Al2 Eu1 Si2 (space group P$\bar{3}$m1), (11$\bar{2}$0) face, 4.2 Å slab by PET-OMat-S (machine-learned potential) -> surface energy σ 0.84 J/m²
cubic ZrN, (001) face, 18.2 Å slab by revPBE (remark: doubtful: it includes the strain energy of another functional's geometry) -> surface energy σ 1.10 J/m²
C2 Ga1 Nb1 (space group P6$_3$mc), (10$\bar{1}$0) face, 5.9 Å slab by PBE -> surface energy σ 1.56 J/m²
C2 Ge1 Pb3 (space group P3m1), (11$\bar{2}$0) face, 3.9 Å slab by r2SCAN -> surface energy σ 0.32 J/m²